formula & space group & case & method & remark & E_vac − EF [eV] \\
\hline
Mg2Ag3In & P-3m1, #164 & (10-10) surface, 8.1 Å thick & DFT-PBEsol & doubtful & 3.8 \\
Ba5Mg & C2/m & (100) surface, 13.6 Å film & mBEEF & - & 2.5 \\
La5FeAg2 & Pbam, #55 & (010) surface, 12.2 Å thick & AM05 & - & 2.3 \\
La2AuGe & P4/mmm, #123 & (110) surface, 7.7 Å thick & DFT-r2SCAN & - & 3.4 \\
PdAl3 & Pnma, #62 & (100) surface, 10.1 Å thick & DFT (LDA) & doubtful: the cells may differ in a second way, such as a distortion that only some of them made, so their differences needn't come from the stated change & 4.4 \\
Y2Pt6P & R-3m, #166 & (0001) surface, 22.7 Å thick & N12 & - & 4.5 \\
Pd3S2 & R32, #155 & (0001) surface, 10.3 Å thick & DFT-r2SCAN & - & 5.5 \\
CoNiSi & Pnma, #62 & (001) surface, 14.0 Å thick & DFT-HSE06 & - & 4.7 \\
FeCu2Al4 & I4/mmm, #139 & (101) surface, 11.5 Å thick & mTASK & - & 4.3 \\
Rh5Ge3 & Pbam, #55 & (100) surface, 5.4 Å thick & DFT-PBEsol & - & 4.6 \\
Sc2Zr2N3 & - & (001) film, about 11 Å thick (on the ordered crystal's own axes), with Ti for the outermost Zr & DFT-HSE06 & doubtful & 3.3 \\
CaPtGe & P2_1/c, #14 & (001) surface, 13.9 Å thick & DFT-HSE06 & - & 3.8 \\
Ge3C & - & (11-20) film, about 7 Å thick ({110} on the underlying cubic axes), with Sn for the outermost Ge & HSE12 & - & 4.3 \\
LaPdGaAl & R3m, #160 & (11-20) surface, 8.5 Å thick & r²SCAN+SOC & - & 3.7 \\
Au4Cu2Zn3 & C2/m, #12 & (001) surface, 5.9 Å thick & DFT-HSE06 & - & 4.6 \\
Fe5Si & P-3m1, #164 & (11-20) surface, 3.9 Å thick & DFT-PBEsol & - & 5.0 \\
Zr3PtPd2Zn3 & P-62m & (10-10) surface, 6.2 Å film & DFT (LDA) & - & 3.5 \\
NiVO4 & C2/m, #12 & (001) surface, 12.0 Å thick & r²SCAN+rVV10 & - & 6.9 \\
CoPd2 & Immm, #71 & (001) surface, 12.1 Å thick & BLYP & - & 4.2 \\
V3Cr2 & I4/mmm, #139 & (001) surface, 14.5 Å thick & DFT-r2SCAN & - & 4.0 \\
Y8Ti & - & (100)-oriented film, ~10 Å slab cut parallel to {110} of the cubic parent structure, with Sc occupying the outermost Y sites & DFT-PBEsol & - & 3.3 \\
BaRuZnP & P4/nmm, #129 & (100) surface, 4.0 Å thick & BEEF-vdW & - & 3.5 \\
NbMo & Pm-3m, #221 & (110) surface, 11.3 Å thick & DFT-PBEsol & - & 4.5 \\
FeCuAl & P4/nmm & (100) surface, 4.4 Å film & DFT-PBEsol & - & 4.1 \\
Ba6Sr2Pd & Fm-3m, #225 & (111) surface, 7.2 Å thick & optB88-vdW & - & 2.3 \\
NbNiAs & - & (100) film, about 9 Å thick, with P for the outermost As & HISS+SOC & - & 5.0 \\
LiMgPdSn & F-43m & (110) surface, 4.5 Å film & DFT-PBEsol & - & 3.9 \\
IrPdGe2 & Pmn2_1, #31 & (100) surface, 3.6 Å thick & HISS+SOC & - & 4.9 \\
Zr2CSi & Pmn2_1, #31 & (100) surface, 9.6 Å thick & DFT-r2SCAN & - & 3.3 \\
Zr2Nb2CN3 & R3m, #160 & (11-20) surface, 4.8 Å thick & r²SCAN+D3(BJ)-ATM & - & 3.3 \\
ordered IrIn0.2Al0.8 & P4/mmm, #123 & (101) surface, 8.8 Å thick & BLYP & - & 3.4 \\
MgNi3 & P6_3/mmc, #194 & (10-10) surface, 8.9 Å thick & v2-sregTM & - & 4.0 \\